| formula | case | method | remark | result |
|---|---|---|---|---|
| bare Co(0001) slab | reaction Hf(NMe2)4 → Hf(NMe2)3* + NMe2* (Hf(NMe2)4 = tetrakis(dimethylamido)hafnium) at a full inhibitor layer of butylphosphonic acid (bound by BuPO3H2 → PC4H10O3* + ½ H2; 5.4 per nm²), 1.47 nm² cell, gas at 10 Pa | transition-state theory on r2SCAN+rVV10 | not checked against measurements; a surface atom is drawn up, over an unknown barrier; from a constrained structure, not a true saddle; the top may be a constrained point on the way into the layer; with estimated vibrations | log10 of the prefactor of the reaction from the adsorbed state in s⁻¹ (250 °C) 9.9; log10 of the rate constant of the reaction from the adsorbed state in s⁻¹ (250 °C) -38.1 |
| amorphous MoO3 with 4.1 OH/nm² (model of the native oxide on Mo) | reaction Ru(EtCp)2 → C14H17Ru* + H* (by C-H scission; Ru(EtCp)2 = bis(ethylcyclopentadienyl)ruthenium) at a full inhibitor layer of ethanol (bound by EtOH + OH* → C2H5O* + H2O; 3.4 per nm²), 1.46 nm² cell, gas at 10 Pa | transition-state theory on r2SCAN+rVV10 | not checked against measurements; a structure isn't fully relaxed; from a constrained structure, not a true saddle; its electronic state is in doubt; may be too low, as electrons probably enter the slab's coarsely sampled conduction band; one patch of a glass that a learned potential made; the reference layer relaxed to a lower form; the true top may be higher; with estimated vibrations | log10 of the prefactor of the reaction from the adsorbed state in s⁻¹ (250 °C) 13.6 |
| amorphous SiO2 surface with an OH density of 4.1 nm⁻² | reaction O-[C3H9Si]* + Cu(hfac)2 → O-Cu(hfac)* + [C3H9Si]hfac (Cu(hfac)2 = bis(hexafluoroacetylacetonato)copper) at a full inhibitor layer of (dimethylamino)trimethylsilane (bound by SiMe3(NMe2) + H* → SiC3H9* + C2H7N; 2.8 per nm²), less one molecule per cell,, 1.45 nm² cell, gas at 10 Pa | transition-state theory on r2SCAN+rVV10 | not checked against measurements; from a constrained structure, not a true saddle; one patch of a glass that a learned potential made; the slab has a lower form; with estimated vibrations | log10 of the prefactor of the reaction from the adsorbed state in s⁻¹ (250 °C) 12.2; log10 of the rate constant of the reaction from the adsorbed state in s⁻¹ (250 °C) -7.2 |
| hydroxylated monoclinic ZrO2(-111), with 4.5 bridging OH per nm², carrying the product of O-H* + Ru(PhEt)(Et-chd) → O-Ru(PhEt)(Et-chd·H)* | reaction Ru(PhEt)(Et-chd·H)* + H2 → Ru(Et-chd·H)(H2)* + PhEt (with further changes of bonds, with the co-reactant's H-H bond parted), 1.33 nm² cell, gas at 10 Pa | transition-state theory on r2SCAN+rVV10 | not checked against measurements; a lower path may exist; an unconfirmed saddle; other bonds change too; the saddle may be that of another motion; with estimated vibrations | log10 of the prefactor of the reaction from the adsorbed state in s⁻¹ (250 °C) 11.4; log10 of the rate constant of the reaction from the adsorbed state in s⁻¹ (250 °C) -2.1 |
| wurtzite CoO(0001) with 5.7 bridging OH per nm² (a model of cobalt's native oxide) | reaction [C4H9O3P]* + MoCl5 → Cl* + [C4H9O3P]MoCl4* at a full inhibitor layer of butylphosphonic acid (bound by BuPO3H2 → PC4H10O3* + H*; 2.8 per nm²), less one molecule per cell,, 1.40 nm² cell, gas at 10 Pa | transition-state theory on r2SCAN+rVV10 | not checked against measurements; a lower path may exist; from a constrained structure, not a true saddle; its electronic state is in doubt; the reference layer relaxed to a lower form; the top may be a constrained point on the way into the layer; with estimated vibrations | log10 of the prefactor of the reaction from the adsorbed state in s⁻¹ (400 °C) 13.5; log10 of the rate constant of the reaction from the adsorbed state in s⁻¹ (400 °C) 2.7 |
| Si0.5Ge0.5(100)(2×1) at 1 ML H coverage (one H on each dimer atom) | reaction Si-H* + HfCp(NMe2)3 → Si-Hf(C5H5)(NMe2)2* + HNMe2 (HfCp(NMe2)3 = (cyclopentadienyl)tris(dimethylamido)hafnium), 1.22 nm² cell, gas at 10 Pa | transition-state theory on r2SCAN+rVV10 | this method missed its lab check on sticking probabilities; one random arrangement of the alloy; with estimated vibrations | log10 of the prefactor of the reaction from the adsorbed state in s⁻¹ (250 °C) 12.7; log10 of the rate constant of the reaction from the adsorbed state in s⁻¹ (250 °C) 7.3 |
| bare Cu(111) slab | reaction Ru(tmm)(CO)3 → Ru(tmm)(CO)2* + CO* (Ru(tmm)(CO)3 = tricarbonyl(trimethylenemethane)ruthenium) at a full inhibitor layer of butanethiol (bound by BuSH → C4H9S* + ½ H2; 6.1 per nm²), less one molecule per cell,, 1.48 nm² cell, gas at 10 Pa | transition-state theory on r2SCAN+rVV10 | not checked against measurements; from a constrained structure, not a true saddle; the inhibitors move aside, over an unknown barrier; with estimated vibrations | log10 of the prefactor of the reaction from the adsorbed state in s⁻¹ (250 °C) 12.6; log10 of the rate constant of the reaction from the adsorbed state in s⁻¹ (250 °C) -11.2 |
| clean (100) surface of TiN | reaction Ru(cymene)(chd) → Ru(chd)* + cymene* (Ru(cymene)(chd) = (1,3-cyclohexadiene)(p-cymene)ruthenium) at a full inhibitor layer of bis(dimethylamino)dimethylsilane (bound by SiMe2(NMe2)2 → SiC4H12N* + C2H6N*; 1.1 per nm²), 1.78 nm² cell, gas at 10 Pa | transition-state theory on r2SCAN+rVV10 | not checked against measurements; from a constrained structure, not a true saddle; its electronic state is in doubt; with estimated vibrations | log10 of the prefactor of the reaction from the adsorbed state in s⁻¹ (250 °C) 12.6; log10 of the rate constant of the reaction from the adsorbed state in s⁻¹ (250 °C) -35.3 |
| amorphous HfO2 surface with an OH density of 6.7 nm⁻² | reaction O-[C2H6ClSi]* + HfCl4 → O-HfCl3* + [C2H6ClSi]Cl at a full inhibitor layer of dichlorodimethylsilane (bound by SiMe2Cl2 + H* → SiC2H6Cl* + HCl; 3.3 per nm²), less one molecule per cell,, 1.19 nm² cell, gas at 10 Pa | transition-state theory on r2SCAN+rVV10 | not checked against measurements; an unconfirmed saddle; one patch of a glass that a learned potential made; with estimated vibrations | log10 of the prefactor of the reaction from the adsorbed state in s⁻¹ (250 °C) 13.1; log10 of the rate constant of the reaction from the adsorbed state in s⁻¹ (250 °C) -5.9 |
| dimerized Si(100)-(2×1) slab bearing one OH per dimer along one side of the row and one H per dimer along the other | reaction Si-H* + MoCl5 → Si-MoCl4* + HCl, 1.18 nm² cell, gas at 10 Pa | transition-state theory on r2SCAN+rVV10 | this method missed its lab check on sticking probabilities; a lower path may exist; a lower, reacted state exists; includes a surface proton's move; with estimated vibrations | log10 of the prefactor of the reaction from the adsorbed state in s⁻¹ (250 °C) 14.9; log10 of the rate constant of the reaction from the adsorbed state in s⁻¹ (250 °C) 1.2 |
| bare W(110) slab | reaction [C4H9S]* + Mo(NMe2)4 → NMe2* + [C4H9S]Mo(NMe2)3 (Mo(NMe2)4 = tetrakis(dimethylamido)molybdenum) at a full inhibitor layer of butanethiol (bound by BuSH → C4H9S* + ½ H2; 6.1 per nm²), less one molecule per cell,, 1.48 nm² cell, gas at 10 Pa | transition-state theory on r2SCAN+rVV10 | not checked against measurements; from a constrained structure, not a true saddle; the reference layer relaxed to a lower form; with estimated vibrations | log10 of the prefactor of the reaction from the adsorbed state in s⁻¹ (250 °C) 8.6; log10 of the rate constant of the reaction from the adsorbed state in s⁻¹ (250 °C) -42.5 |
| bare TiC(100) | reaction Hf(NMe2)4 → C8H23HfN4* + H* (by C-H scission; Hf(NMe2)4 = tetrakis(dimethylamido)hafnium), 1.21 nm² cell, gas at 10 Pa | transition-state theory on r2SCAN+rVV10 | this method missed its lab check on sticking probabilities | log10 of the prefactor of the reaction from the adsorbed state in s⁻¹ (250 °C) 14.4; log10 of the rate constant of the reaction from the adsorbed state in s⁻¹ (250 °C) 4.7 |
| pristine Si–Co–Si trilayer-terminated CoSi2(111) | reaction [C6H5N]H* + MoO2Cl2 → [C6H5N]MoOCl2(OH)* at a full inhibitor layer of aniline (bound by aniline → C6H6N* + H*; 3.6 per nm²), 1.10 nm² cell, gas at 10 Pa | transition-state theory on r2SCAN+rVV10 | not checked against measurements; an unconfirmed saddle; with estimated vibrations | log10 of the prefactor of the reaction from the adsorbed state in s⁻¹ (400 °C) 10.4; log10 of the rate constant of the reaction from the adsorbed state in s⁻¹ (400 °C) 2.8 |
| disordered RuO2 layer on Ru(0001), with 3.8 OH per nm² (a model of ruthenium's native oxide) | reaction Ru(tmm)(CO)3 → Ru(tmm)(CO)2* + CO (Ru(tmm)(CO)3 = tricarbonyl(trimethylenemethane)ruthenium) at a full inhibitor layer of acetic acid (bound by AcOH + OH* → C2H3O2* + H2O; 3.8 per nm²), 1.57 nm² cell, gas at 10 Pa | transition-state theory on r2SCAN+rVV10 | not checked against measurements; from a constrained structure, not a true saddle; one patch of a glass that a learned potential made; the true top may be higher; with estimated vibrations | log10 of the prefactor of the reaction from the adsorbed state in s⁻¹ (250 °C) 12.8 |
| amorphous Si3N4 with 4.3 F and 4.3 NH per nm² | reaction F* + Hf(OtBu)4 → OtBu* + HfF(OtBu)3 (Hf(OtBu)4 = tetrakis(tert-butoxo)hafnium), 1.16 nm² cell, gas at 10 Pa | transition-state theory on r2SCAN+rVV10 | this method missed its lab check on sticking probabilities; crowded by its periodic images; its edge-sharing tetrahedra may be unusually reactive; one patch of a glass that a learned potential made; the slab has a lower form; with estimated vibrations | log10 of the prefactor of the reaction from the adsorbed state in s⁻¹ (250 °C) 11.3; log10 of the rate constant of the reaction from the adsorbed state in s⁻¹ (250 °C) -0.2 |
| bare Ru(0001) slab | reaction RuO4 → RuO3* + O* at a full inhibitor layer of ethanethiol (bound by EtSH → C2H5S* + ½ H2; 6.3 per nm²), 1.57 nm² cell, gas at 10 Pa | transition-state theory on r2SCAN+rVV10 | not checked against measurements; each molecule is taken to wait as the bound ion; from a constrained structure, not a true saddle; the adsorbed precursor is ionized, so this holds only at about one per cell; the inhibitors move aside, over an unknown barrier; the rate leaves out the wait in a deeper state, so may be far too fast; the top may be a constrained point on the way into the layer; with estimated vibrations | log10 of the prefactor of the reaction from the adsorbed state in s⁻¹ (250 °C) 11.2; log10 of the rate constant of the reaction from the adsorbed state in s⁻¹ (250 °C) 1.8 |
| (2×1) oxygen-covered Mo(110) surface (½ ML in threefold sites) | reaction MoO2Cl2 → MoO2Cl* + Cl* at a full inhibitor layer of aniline (bound by aniline → C6H6N* + ½ H2; 3.9 per nm²), 1.82 nm² cell, gas at 10 Pa | transition-state theory on r2SCAN+rVV10 | not checked against measurements; from a constrained structure, not a true saddle; the inhibitors move aside, over an unknown barrier; the top may be a constrained point on the way into the layer; with estimated vibrations | log10 of the prefactor of the reaction from the adsorbed state in s⁻¹ (400 °C) 12.2; log10 of the rate constant of the reaction from the adsorbed state in s⁻¹ (400 °C) 6.3 |
| amorphous WO3 slab with a surface OH density of 4.1 per nm², modeling the native oxide on tungsten | reaction O-[C5H13O2Si]* + HfCl4 → O-HfCl3* + [C5H13O2Si]Cl at a full inhibitor layer of trimethoxy(propyl)silane (bound by Si(nPr)(OMe)3 + H* → SiC5H13O2* + CH4O; 2.0 per nm²), 1.46 nm² cell, gas at 10 Pa | transition-state theory on r2SCAN+rVV10 | not checked against measurements; from a constrained structure, not a true saddle; one patch of a glass that a learned potential made; with estimated vibrations | log10 of the prefactor of the reaction from the adsorbed state in s⁻¹ (250 °C) 13.1; log10 of the rate constant of the reaction from the adsorbed state in s⁻¹ (250 °C) -10.5 |
| amorphous Al2O3 surface with an OH density of 7.2 nm⁻² | reaction O-H* + MoO2(acac)2 → O-MoO2(acac)* + Hacac (MoO2(acac)2 = bis(acetylacetonato)dioxomolybdenum) at a full inhibitor layer of bis(dimethylamino)dimethylsilane (bound by SiMe2(NMe2)2 + H* → SiC4H12N* + C2H7N; 1.8 per nm²), less one molecule per cell,, 1.11 nm² cell, gas at 10 Pa | transition-state theory on r2SCAN+rVV10 | not checked against measurements; crowded by its periodic images; from a constrained structure, not a true saddle; one patch of a glass that a learned potential made; the slab has a lower form; the true top may be higher; with estimated vibrations | log10 of the prefactor of the reaction from the adsorbed state in s⁻¹ (250 °C) 13.1 |
| bare Ta(110) | reaction SiMe3(NMe2) → SiMe3* + NMe2* (SiMe3(NMe2) = (dimethylamino)trimethylsilane), 1.23 nm² cell, gas at 10 Pa | transition-state theory on r2SCAN+rVV10 | this method missed its lab check on sticking probabilities; a higher saddle may lie on the way; an unconfirmed saddle; with estimated vibrations | log10 of the prefactor of the reaction from the adsorbed state in s⁻¹ (250 °C) 10.9; log10 of the rate constant of the reaction from the adsorbed state in s⁻¹ (250 °C) 6.5 |
| Ge(100)-(2×1) with two H per dimer, one on each dimer atom | reaction B2H6 → B2H5* + H* (with further changes of bonds), 1.28 nm² cell, gas at 10 Pa | transition-state theory on r2SCAN+rVV10 | this method missed its lab check on sticking probabilities; a lower path may exist; with estimated vibrations | log10 of the prefactor of the reaction from the adsorbed state in s⁻¹ (250 °C) 11.7; log10 of the rate constant of the reaction from the adsorbed state in s⁻¹ (250 °C) -17.0 |
| model native oxide of copper, Cu2O(100) with 5.6 bridging OH per nm², holding the surface product of O-H* + MoO2Br2 → O-MoO2Br* + HBr | reaction MoO2Br* + H2 → MoHOBr(OH)*, 1.43 nm² cell, gas at 10 Pa | transition-state theory on r2SCAN+rVV10 | not checked against measurements; a lower path may exist; the path was followed in a higher electronic state; with estimated vibrations | log10 of the prefactor of the reaction from the adsorbed state in s⁻¹ (250 °C) 10.2; log10 of the rate constant of the reaction from the adsorbed state in s⁻¹ (250 °C) -3.8 |
| amorphous Ta2O5 with 4.7 OH nm⁻² after the reaction O-H* + MoOF4 → O-MoOF3* + HF | reaction MoOF3* + H2 → MoHF3(OH)*, 1.27 nm² cell, gas at 10 Pa | transition-state theory on r2SCAN+rVV10 | not checked against measurements; one patch of a glass that a learned potential made; the precursor's own reaction is doubtful; the slab has a lower form; with estimated vibrations | log10 of the prefactor of the reaction from the adsorbed state in s⁻¹ (250 °C) 11.1; log10 of the rate constant of the reaction from the adsorbed state in s⁻¹ (250 °C) -10.3 |